intermediate in the aqueous cleavage of the In-P bond of InCl2(H2O)-PH2 (a cluster model of InP) by acid hydrolysis with H3O⁺, 3 further explicit waters, etchant at 1 mol/L, hydrolysis; at this point: with the bond whole and no new group other than water on the metal
functional: B3LYP-D4/C-PCM
internuclear distance of the scissile In–P bond to the leaving group: 2.673 Å

first intermediate in the aqueous oxidation of the In-P bond of InCl2(H2O)-PH2 (a cluster model of InP) by H2O2, 3 further explicit waters, etchant at 1 mol/L, multistep oxidation; at this point: with the bond whole and no new group other than water on the metal
functional: B3LYP-D4/C-PCM
internuclear distance of the scissile In–P bond to the leaving group: 2.711 Å

first transition state in the aqueous cleavage of the In-P bond of In(OH)2(H2O)-PH2 (a cluster model of InP) by acetic acid, 3 further explicit waters, etchant at 1 mol/L, a path on which the metal first binds the new group; at this point: 2 In-O bonds form
functional: B3LYP-D4/C-PCM
internuclear distance of the scissile In–P bond to the leaving group: 2.527 Å
magnitude of the unstable-mode frequency: 88 cm-1

second intermediate in the aqueous oxidation of the In-P bond of In(OH)2(H2O)-PH2 (a cluster model of InP) by HO2⁻, 3 further explicit waters, etchant at 1 mol/L, multistep oxidation; at this point: with the bond whole and a new group other than water on the metal after the oxidant has split
functional: B3LYP-D4/C-PCM
internuclear distance of the scissile In–P bond to the leaving group: 2.580 Å

TS2 for aqueous In–P hydrolysis of In(OH)₂(H₂O)-PH₂ (InP cluster model) by H2O, 1 further explicit water, in pure water, hydrolysis; at this point: In-P breaks
functional: B3LYP-D4/C-PCM
internuclear distance of the scissile In–P bond to the leaving group: 3.788 Å
magnitude of the unstable-mode frequency: 51 cm-1